First-principles data

With DFT-r2SCAN, we obtain for TlBiS2 (space group R-3m) (at a pressure of 0.5 GPa) (remark: without LO-TO splitting) a highest Γ-point phonon frequency of 245 cm-1.

Calculations on LiZrPtGa (space group F-43m) with HLE16 (remark: doubtful) yield an average electronic part of the relative permittivity of 22.24 and a long-wavelength refractive index n∞ averaged over polarisation directions of 4.716.

With DFT-r2SCAN, we obtain for NbW3 (space group Immm) an atomic volume of 16 Å3/atom.

Experimentally, MnO (Fm-3m) has an ordered moment of 4.79 μB (for Mn). With DFT-PBEsol, we obtain for MnO (space group P63mc) (remark: not the ground state) a DOS within ~0.2 eV of EF of 0.280 states/eV per atom, a spin polarization near the Fermi level of -26.89 % and a maximum atom-resolved spin moment of 4.128 μB.